DFT results

O-site vacancy in a low-density amorphous InGaZnO4 model (5.24 g/cm³), mean value over the sites by HISS + transition-state theory with r2SCAN prefactors (remark: a learned potential made the glass; not checked against measurements) => common logarithm of the vacancy jump frequency in s⁻¹ over the lowest barrier, charge state +2, at 100 °C 2.0, common logarithm of the vacancy jump frequency in s⁻¹ over the lowest barrier, charge state +2, at 250 °C 5.2